HSE06+D3 run on F6GeO18S6Se2Te2 (P-1, triclinic) finished: calculated Eg^dir = 2.11 eV, calculated density = 3.08 g/cc, formation energy ΔEcp relative to the most competing phases = 25 meV per atom
r2SCAN+U run on rhombohedral BiFeO3 (R3c) finished: calculated Eg^dir = 2.70 eV, calculated E_gap with SO coupling = 2.50 eV